Computed values

* gaseous BMe3(PH3), name: trimethyl(phosphine)boron: binary-encounter-Bethe (BEB) theory on Hartree-Fock orbitals with an ωB97M-V threshold (remark: not checked against measurements) total electron impact ionisation cross-section at 10 eV 0.0227 Å², total electron impact ionisation cross-section at 12 eV 0.562 Å², total electron impact ionisation cross-section at 15 eV 2.02 Å², total electron impact ionisation cross-section at 20 eV 5.84 Å², total electron impact ionisation cross-section at 30 eV 11.1 Å², total electron impact ionisation cross-section at 50 eV 15.2 Å²
* amorphous InGaZnO4 (cooled at 3 K/ps), In atom (bonded to 5 O; 2.65 Å from the defect) at interstitial H (charge -1; as a hydroxyl; nearest metals Zn at 2.4 Å, Ga at 2.5 Å, In at 2.6 Å, In at 2.7 Å and Zn at 3.0 Å): LAK on r²SCAN geometries (remark: such values missed their lab check, which had only other elements; a learned potential made the glass; it may ionize in a larger cell; metals trap two of the electrons, and in HSE06 such forms are almost never as stable as charge +1; includes a lasting rearrangement of the glass; the sign means little, as η is near 1) quadrupole coupling constant C_Q of ¹¹⁵In -208 MHz
* the Σ59 (553)[1-10] symmetric tilt grain boundary in fcc Ag: r²SCAN distance from the center of the largest interstitial hole to the nearest nucleus 2.34 Å
* Gd-doped zinc-blende Ga0.75Sc0.25N (8.33% of cations replaced), zero pressure, one Ga32Sc12Gd4N48 SQS: PBEsol (remark: not checked against measurements) energy above the wurtzite phase 61.8 meV per formula unit
* cyclo[C(C(CH)(CH3))CHCHC(CH3)(O)CHCH]* + O* → cyclo[C(C(CH)(CH3))CCHC(CH3)(O)CHCH]* + OH* on Ru(10-11): r²SCAN+rVV10//rev-vdW-DF2 (remark: not checked against measurements) energy change of the surface reaction, each species adsorbed on its own 0.11 eV
* bare Cu(111), bis(ethylcyclopentadienyl)ruthenium adsorbed on a full inhibitor layer of trichloro(propyl)silane (bound by Si(nPr)Cl3 → SiC3H7Cl2* + Cl*; 2.0 per nm²), less one molecule per cell,, 1.48 nm² cell: r²SCAN+rVV10 (remark: not checked against measurements) molecular ΔE_ads (negative for binding) -1.28 eV
* one Li atom on free-standing monolayer 1H-MoTe2 with two Te vacancies, one in each face and as close as they can be: rev-vdW-DF2 on r²SCAN+rVV10 geometries (remark: not checked against measurements) activation energy for penetration of the sheet from the site where it lands 1.63 eV
* interstitial H in amorphous In-Zn oxide (In:Zn = 2:1), mean over 10 sites with 2 In + 1 Zn around the hydroxyl's O, Fermi level at the conduction band minimum, against ½H2: HSE06 (remark: a learned potential made the glass; not checked against measurements) charged-state formation energy (q = +1) -1.20 eV
* elementary step AlF* → Al* + F* on Al/Ni-terminated NiAl(110): optB88-vdW//rev-vdW-DF2 (remark: the same calculation in rev-vdW-DF2 missed its lab check) energy barrier for the surface reaction from the adsorbed initial state 1.24 eV, TS energy vs. gas-phase reactant -0.85 eV
* reaction Ti(CH3CH(CH3)OH)(CH3CH(CH3)O)3(NH)* → Ti(CH3CH(CH3)O)3(NH)* + CH3CH(CH3)OH* on N/Ti-terminated TiN(100): harmonic transition-state theory on rev-vdW-DF2 (remark: this method missed its lab check on barriers) log10(k_f/s⁻¹) at 200 °C 8.7, log10(k_f/s⁻¹) at 300 °C 9.5, log10(k_f/s⁻¹) at 400 °C 10.0, log10 of the site-normalized backward rate constant in s⁻¹ at unit coverages, 300 °C 7.7
* In-Ga-Zn oxide (amorphous, 2:1:1 metal atomic ratio), O atom (bonded to 2 In, 1 Ga and 1 Zn; 3.32 Å from the defect) at an O vacancy holding one H (charge +1; as H on metal; the missing O was bonded to 1 In and 2 Ga; nearest metals Ga at 1.8 Å, In at 2.0 Å, Ga at 2.7 Å, Zn at 3.2 Å and In at 3.3 Å): HSE06 on r²SCAN geometries (remark: such values missed their lab check; a learned potential made the glass) nuclear quadrupole coupling constant C_Q of ¹⁷O -2.75 MHz
* Al(CH3)ClF* → Al(CH3)F* + Cl* on Al/Rh-terminated RhAl(110): r²SCAN+rVV10//rev-vdW-DF2 (remark: the same calculation in rev-vdW-DF2 missed its lab check) energy barrier for the surface reaction from the adsorbed initial state 0.16 eV, TS energy vs. gas-phase reactant -1.99 eV